{"compound": "N-for-Si substitution near the SiO₂/Si(001) interface", "system": "1.5 Å into the Si from interface 2, at a site bonded to 2 O + 2 Si", "method": "TASK", "remark": "one site in one model; a nearby site is lower; a lower state of another sort isn't counted; includes a wider rearrangement of the stack; its rebonding leaves an atom further out short of a bond; the same calculation in HSE06 missed its lab check", "ε(0/-1) − E_VBM, Si [eV]": 0.22}
{"compound": "O_i near the interfaces of the HfO₂/SiO₂/Si(110) stack", "system": "1.1 Å into the amorphous SiO2 from interface 1, the upper (110) face of Si against SiO2, bonded to 2 Si at charge 0, bonded to 2 Si at charge -2", "method": "HSE", "remark": "one site in one model; one charge is only metastable; its rebonding leaves an atom further out short of a bond; the defect moves or rebonds away from this site; this method missed its lab check; includes rebonding", "configuration coordinate displacement ΔQ for the 0/-1 transition [amu^½ Å]": 12.9}
{"compound": "amorphous SiO2 with 4.1 F per nm²", "system": "C atom (bonded to 2 H, N and C) of intact adsorbed BuNH2, coverage 0.69 per nm²", "method": "HSE06 ΔSCF on r²SCAN+rVV10 geometries", "remark": "its lab check passed, but had no case like this; one small patch, and a learned potential made the glass; the surface is metastable, as it has a lower form", "E_B(C 1s) (adsorbate-free surface E_vac = 0, calibrated to one experimental line) [eV]": 292.65}
{"compound": "β-phase Ga₂O₃ (010) facet with a hydroxyl layer of 5.8 terminally bound and 5.8 bridge-bonded OH per nm²", "system": "C atom (in C9H21O3Ti; bonded to H, O and 2 C; C-O 1.44 Å, C-C 1.51 to 1.52 Å; one of 2 alike) of the adsorbed product of the step O-H* + Ti(OiPr)4 → O-Ti(OiPr)3* + iPrOH, coverage 0.73 per nm²", "method": "r²SCAN+rVV10", "remark": "the product may have lower forms", "length of the C–H bond [Å]": 1.09, "height h above the top non-H atom of the adsorbate-free slab [Å]": 1.0}
{"compound": "w-AlN", "system": "Sc(Al)-Hᵢ associate, charge +1", "method": "r²SCAN", "Bader charge on a single N atom at 0.5 Å from the defect centre [e]": -2.06, "average Bader charge of 3 Al atoms 2.1 Å from the defect center [e]": 2.39, "Bader charge on a single N atom at 2.9 Å from the defect centre [e]": -2.40, "average Bader charge of 3 N atoms 3.0 Å from the defect center [e]": -2.24, "average Bader charge of 2 N atoms 3.1 Å from the defect center [e]": -2.40, "average Bader charge of 2 N atoms 3.2 Å from the defect center [e]": -2.39}
{"compound": "MoSSe bilayer, AbA AbA stacked, layers S-Mo-Se (lower) and Se-Mo-S (upper) counted from the bottom", "system": "at -2% biaxial strain, sites lettered from the bottom, anions in capitals", "method": "rev-vdW-DF2", "remark": "not checked against measurements; sensitive to the choice of valence shells", "energy relative to AbA BcB stacking [meV per unit cell]": 62.43, "spacing of the atomic planes bounding the van der Waals gap [Å]": 3.796}
{"compound": "m-ZrO₂", "system": "Mg(Zr)-Y(Zr) associate, charge 0, spin 1/2, about C1 symmetry, nucleus: O with 3 Zr at 2.07 to 2.14 Å, 2.6 Å from the atom with the most spin", "method": "HSE", "¹⁷O Fermi contact term [MHz]": -6.60, "axial component of the ¹⁷O hyperfine tensor, (A∥ − A_iso)/2 [MHz]": -6.44, "¹⁷O nuclear quadrupole coupling e²Qq/h [MHz]": -0.93, "EFG asymmetry parameter η": 0.59, "spin-up minus spin-down electron count in the atom's Voronoi cell [electrons]": 0.035, "s-projected spin magnetization within the atom's PAW sphere [electrons]": 0.001}
{"compound": "bare Rh(111)", "system": "band of the in-plane vibration of H bonded to three Rh (the lower in wavenumber of 2 such; one mode per cell) at the reacting site before the step NMe2* + H* → HNMe2 (earlier: HNMe2 dissociates at a bond to H), 1.0 nm² cell", "method": "rev-vdW-DF2", "remark": "such values missed their lab check in r2SCAN+rVV10", "harmonic vibrational frequency [cm⁻¹]": 698}